Calculations on FeCo3Ni8 in P-31m with MEAM (force field) yield a B0 of 201 GPa.
With DFT (r2SCAN), we obtain for Ru2Pd2SbAs in P-4m2 a B0 of 174 GPa.
Calculations on Pb3P2Se6 in P-3 with DFT (r2SCAN) yield a B0 of 37 GPa.
Calculations on NbIr4Al5 in P4/mmm with PET-OMat-S (machine-learned potential) yield a B0 of 202 GPa.
With PET-MAD-S 1.6 (machine-learned potential), we obtain for Ta3Nb4C7 in R-3m a B0 of 232 GPa.
With DFT (r2SCAN), we obtain for Pt3ZnSb2 in Cmcm a B0 of 138 GPa.
Calculations on Al2Ga3NP4 in C2 with MACE-MPA-0+D3(BJ) (machine-learned potential) yield a B0 of 100 GPa.
With MACE-MPA-0 (machine-learned potential), we obtain for SrIn2SnO6 in R-3 a B0 of 86 GPa.
Calculations on Ca3InN3 in Cmcm with DFT-PBEsol yield a B0 of 77 GPa.
Calculations on La4GaSb in C2/c with DFT-PBEsol yield a B0 of 46 GPa.
Calculations on Pb3ZnSTe2Se in Pm with DFT-PBEsol yield a B0 of 32 GPa.
Calculations on Sr2BaCa3N2Sb2 in Fmmm with vdW-DF2 yield a B0 of 47 GPa.
With DFT-PBEsol, we obtain for Mg12Sc in I4/mmm a B0 of 39 GPa.
Calculations on MgSc2Se in R-3m with DFT-PBEsol yield a B0 of 56 GPa.
Calculations on CsK2Br3 in I4/mmm with hybrid DFT (HSE06) yield a B0 of 12 GPa.
Calculations on Sr2Rh3AgSb4 in P-4m2 with hybrid DFT (HSE06) yield a B0 of 93 GPa.